Simulation summary

Crystal, Case, Functional, Remark, Segregation energy from a substitutional site in bulk Mo (negative if bound) [eV]
Zn solute at the Σ11 (332)/[1-10] symmetrical tilt grain boundary of bcc Mo, "substituting for Mo 1.9 Å from the boundary plane, one solute atom per 0.93 nm²", DFT (r2SCAN), this method missed its lab check, -0.42